formula, symmetry, system, method, result
Se₁₀Sn₃V₂, C2/m, "ultrathin sheet, 2L", r2SCAN, magnetic moment 0.1 μB per atom
CuP₄, P2₁/c, "(010)-oriented surface, 9.7 Å thick layer", PBEsol, surface energy 0.6 J/m²